- PtSn(10-10) with a BaMoO3(110) overlayer: r2SCAN+rVV10 work of separation W_sep 1.30 J/m², minimum interfacial distance 2.88 Å, interfacial contact potential -0.951 eV
- P-3m1 SnS2(0001) on Fm-3m KBr(100): r2SCAN+rVV10 work of separation W_sep 0.210 J/m², minimum interfacial distance 3.57 Å, interfacial dipole energy 0.192 eV
- MgF2(100) with a Cs2HgO2(001) overlayer: r2SCAN+rVV10 work of separation W_sep 0.147 J/m², minimum interfacial distance 3.31 Å, interfacial dipole energy -0.212 eV
- Mg2PN3(100) with a TiO2(100) [P4_2/mnm] overlayer: r2SCAN+rVV10 work of separation W_sep 0.850 J/m², minimum interfacial distance 2.08 Å, interfacial dipole energy 1.97 eV
- TaS3(10-1) with a TiC(100) overlayer: r2SCAN+rVV10 work of separation W_sep 0.484 J/m², minimum interfacial distance 1.79 Å, interfacial contact potential -0.332 eV
- YNiBi(110) with a Sc2Te3(001) overlayer: r2SCAN+rVV10 work of separation W_sep 1.07 J/m², minimum interfacial distance 2.56 Å, interfacial dipole energy 0.844 eV
- NbRh3(110) with a Nb5B6(010) overlayer: r2SCAN+rVV10 work of separation W_sep 5.22 J/m², minimum interfacial distance 2.28 Å, interfacial contact potential -0.155 eV
- BaSnO3(100) with a NaYS2(0001) overlayer, lattice match 3: r2SCAN+rVV10 work of separation W_sep 1.04 J/m², minimum interfacial distance 2.25 Å, interfacial dipole energy -1.78 eV